First-principles data

r²SCAN+rVV10 run on model SiOCH: methylated a-SiO2, 2.8 Si-CH3 nm⁻², 1.4 OH nm⁻², tetraisopropoxohafnium adsorbed, 1.45 nm² cell (remark: not checked against measurements; one patch of a glass that a learned potential made; the slab may have a lower form) finished: molecular adsorption energy (negative if bound) = -1.43 eV